Formula & Space group & System & Functional & Remark & Formation energy E_f [eV] \\
\hline
Pb₂FeLiO₆ & R3 & neutral Li vacancy defect, 40 atoms per supercell, pure elements as reference & r2SCAN & doubtful & 3.63 \\
Zr₃HfS₇Se & P3m1 & neutral Zr vacancy defect (site 1 of 3), 36 atoms per supercell, pure elements as reference & optB88-vdW & doubtful: it includes the strain energy of another functional's geometry & 7.48 \\
Zr4ZnO2 & P21/m & neutral Zn vacancy, 28-atom cell, from the pure elements & HSE06 & doubtful: it includes the strain energy of another functional's geometry & 1.41 \\
Au₈Pd₄Ca & C2/m & neutral Au vacancy defect (14-fold site), 26 atoms per supercell, pure elements as reference & LDA & doubtful: it includes the strain energy of another functional's geometry & 1.56 \\
RuTiBa₂O₆ & Fm3̄m & neutral Ru vacancy defect, 40 atoms per supercell, pure elements as reference & PBEsol & - & 4.94 \\
NiRh₂Ti & P4/mmm & neutral antisite Ni on the Ti sublattice, 32 atoms per supercell, pure elements as reference & PBEsol & - & 3.13 \\
In4N2PAs & P-42m & neutral As vacancy, 32-atom cell, from the pure elements & OFR2 & doubtful: it includes the strain energy of another functional's geometry & 0.87 \\
TlPt₅As & P4/mmm & neutral antisite Pt on the As sublattice, 28 atoms per supercell, pure elements as reference & PET-OMAD-S (machine-learned potential) & - & 2.09 \\